## CaNiAsH [P3m1]
DFT-r2SCAN results
ΔH_f: -0.7 eV/atom